Calculated properties

rev-vdW-DF2 predicts that the (001) surface of Ba4GeBr4 (C2/m) (10.0 Å film) has a conduction band minimum below the vacuum level of 2.8 eV.
r²SCAN predicts that the (0 1 0) facet of RhNbO4 (P2/c) (17.1 Å film) has a conduction band minimum below the vacuum level of 5.8 eV.
r2SCAN+rVV10 predicts that the (100) surface of SrV3O8 (C2/m) (8.6 Å film) has a conduction band minimum below the vacuum level of 5.0 eV.
HSE06 gives the (0 1 0) facet of Mg2SSe (Pmmn) (10.6 Å film) a conduction band minimum below the vacuum level of 2.7 eV.